Calculated properties

r2SCAN run on silver iron zirconium fluoride (AgFeZr2F11) (C2/m), Zr-site Hf, on 1 of 4 sublattice sites (remark: doubtful) finished: substitution energy = -0.15 eV
PET-OMat-S (machine-learned potential) run on Sr-Pt-Au-Ga compound Sr2Pt3AuGa4 (C222), Ga-site Al (site 2 of 3), on 1 of 12 sublattice sites finished: substitution energy = -0.30 eV